At the LAK level, a sheet of In6Te3Se2S (remark: doubtful: it includes the strain energy of another functional's geometry) shows a mixing enthalpy ΔH_mix with respect to In2TeSe and In2TeS in the same 2D structure of 2.290 meV atom⁻¹.